Computed values

yttrium monosilicide (YSi) in Cmcm, 0.2 at% Y above stoichiometry by r²SCAN + transition-state theory with r²SCAN vibrations (remark: this method missed its lab check on diffusion in compounds; a lower path may exist) → local Arrhenius slope −kB ∂ln D/∂(1/T) at 300 °C for net-transport, non-tracer D of Y along c 2.48 eV, base-10 logarithm of the net-transport diffusion coefficient of yttrium along [001], as distinct from its tracer value, in cm²/s at 100 °C -36.9, base-10 logarithm of the net-transport diffusion coefficient of yttrium along [001], as distinct from its tracer value, in cm²/s at 300 °C -25.2, base-10 logarithm of the net-transport diffusion coefficient of yttrium along [001], as distinct from its tracer value, in cm²/s at 400 °C -21.9, frequency factor D0 for net transport of yttrium along c, as distinct from tracer diffusion 0.0005 cm²/s, activation volume ΔV* of the net-transport diffusion coefficient of Y along c (not the tracer coefficient) 0.32 atomic volumes